compound  case  functional  remark  ΔEB(O 1s, initial state) with respect to the pristine-film O average [eV]  defect-induced initial-state shift in the O 1s binding energy of the same atom [eV]
non-crystalline In-Ga oxide of metal composition In:Ga = 1:1  O atom (bonded to 1 In and 2 Ga; to 2 In and 2 Ga without the defect; 2.54 Å from the defect) at an O vacancy (charge +2; the missing O was bonded to 1 In and 3 Ga; nearest metals In at 2.0 Å, Ga at 2.3 Å, Ga at 2.5 Å, Ga at 2.6 Å and Ga at 2.9 Å)  r²SCAN  not checked against measurements; a learned potential made the glass; without the cell's charged background, about 0.2 eV higher per unit of positive charge; with the core hole its sign may differ  0.32  0.23
amorphous form of InGaZnO4  O atom (bonded to 1 In and 3 Zn; 2.42 Å from the defect) at an O vacancy (charge 0; the missing O was bonded to 2 In and 1 Zn; nearest metals In at 1.8 Å, In at 1.8 Å, Zn at 2.9 Å, Zn at 3.4 Å and Ga at 3.6 Å)  r²SCAN  not checked against measurements; a learned potential made the glass; with the core hole its sign may differ  -0.57  0.45
non-crystalline Ga-Zn oxide of metal composition Ga:Zn = 1:2  O atom (bonded to 1 Ga and 3 Zn; 3.72 Å from the defect) at interstitial H (charge +1; as a hydroxyl; nearest metals Zn at 2.5 Å, Zn at 2.5 Å, Zn at 2.7 Å, Zn at 2.9 Å and Zn at 3.2 Å)  r²SCAN  not checked against measurements; a learned potential made the glass; includes a lasting rearrangement of the glass; without the cell's charged background, about 0.2 eV higher per unit of positive charge; with the core hole its sign may differ  0.95  -0.09
non-crystalline Ga-Zn oxide of metal composition Ga:Zn = 5:1  O atom (bonded to 2 Ga and 1 Zn; 3.78 Å from the defect) at interstitial H (charge +1; as a hydroxyl; nearest metals Ga at 2.5 Å, Ga at 2.5 Å, Zn at 2.6 Å, Zn at 2.9 Å and Ga at 3.1 Å)  r²SCAN  not checked against measurements; a learned potential made the glass; without the cell's charged background, about 0.2 eV higher per unit of positive charge; with the core hole its sign may differ  0.33  0.39
non-crystalline In-Zn oxide of metal composition In:Zn = 1:1  O atom (bonded to 3 In and 1 Zn; 3.34 Å from the defect) at an O vacancy (charge +2; the missing O was bonded to 2 In and 2 Zn; nearest metals Zn at 2.3 Å, In at 2.5 Å, In at 2.7 Å, Zn at 3.1 Å and Zn at 3.2 Å)  r²SCAN  not checked against measurements; a learned potential made the glass; without the cell's charged background, about 0.2 eV higher per unit of positive charge; with the core hole its sign may differ  0.20  0.26
amorphous form of Ga2O3  O atom (bonded to 3 Ga; 3.29 Å from the defect) at interstitial H (charge -1; as a hydroxyl; nearest metals Ga at 2.6 Å, Ga at 2.6 Å, Ga at 2.8 Å, Ga at 2.9 Å and Ga at 3.1 Å)  r²SCAN  not checked against measurements; a learned potential made the glass; metals trap two of the electrons, and in HSE06 such forms are almost never as stable as charge +1; includes a lasting rearrangement of the glass; without the cell's charged background, about 0.2 eV higher per unit of positive charge; with the core hole its sign may differ  0.70  -0.20
amorphous indium gallium zinc oxide with an atomic ratio of In:Ga:Zn = 3:1:1  O atom (bonded to 3 In and 1 Zn; 3.91 Å from the defect) at interstitial H (charge -1; as H on metal; nearest metals In at 1.9 Å, In at 1.9 Å, Ga at 2.7 Å, Zn at 3.0 Å and Zn at 3.0 Å)  r²SCAN  not checked against measurements; a learned potential made the glass; usually not the lowest form at this charge; includes a lasting rearrangement of the glass; without the cell's charged background, about 0.2 eV higher per unit of positive charge; with the core hole its sign may differ  0.17  -0.06
amorphous indium gallium zinc oxide with an atomic ratio of In:Ga:Zn = 2:1:1  O atom (bonded to 3 In and 1 Ga; 3.69 Å from the defect) at interstitial H (charge +1; as a hydroxyl; nearest metals Ga at 2.5 Å, In at 2.7 Å, In at 3.0 Å, In at 3.3 Å and Zn at 3.5 Å)  r²SCAN  not checked against measurements; a learned potential made the glass; without the cell's charged background, about 0.2 eV higher per unit of positive charge; with the core hole its sign may differ  0.26  0.06